Calculated properties

* trigonal GaAlAs2 (space group P3m1): GFN1-xTB (tight binding) elastic tensor component C44 23.81 GPa, Poisson's ratio (Voigt–Reuss–Hill average) 0.294, empirical Vickers hardness estimate 4.442 GPa, isotropic aggregate VP 4.736 km s⁻¹, aggregate shear-wave velocity VS 2.560 km s⁻¹, elastic Debye temperature θD 300.0 K
* tetragonal PbSrHfSnO6 (space group P4/mmm): GGA-PBE enthalpy of formation -2.33 eV/atom
* fluorite-type MgF2: GW (G0W0 from PBE) calculated Eg^dir 10.71 eV [expt.: MgF2 (P42/mnm): band gap = 12.0 eV]
* SnHfS2Se2, nanosheet: r²SCAN (remark: doubtful) ionization energy 6.32 eV